r²SCAN+rVV10 run on N-diniobium pentoxide finished: magnetization M = 0.00 Bohr magnetons per atom
Boltzmann equation in r²SCAN+rVV10 run on tetragonal digallium pentatelluride (No. 87) finished: coherence fraction κC/(κP + κC) at room temperature from r2SCAN BTE calculations = 1.52 %, highest-to-lowest directional ratio of lattice thermal conductivity κl at room temperature obtained by solving the BTE with r2SCAN force constants = 1.68, κ_lat along the lowest-conductivity axis (T = 300 K, BTE, r²SCAN) = 2.54 W/mK, mean fractional phonon linewidth at room temperature from r²SCAN Boltzmann transport calculations = 1.16 %, BTE-calculated mean phonon thermal conductivity κph at room temperature using the r²SCAN functional = 3.12 W/mK, average κ_lat (r2SCAN+vdW, 300 K, grain size 20 nm) = 1.08 W/mK
r²SCAN run on cubic Ba2TiSnO6 (No. 225) finished: volume per atom = 13.4 Å3/atom
Boltzmann equation in r²SCAN run on monoclinic SrCaCoN2 (No. 12) finished: off-diagonal share of κ_lat at room temperature with the r2SCAN meta-GGA = 2.81 %, mean relative phonon linewidth at room temperature (r2SCAN) = 2.1 %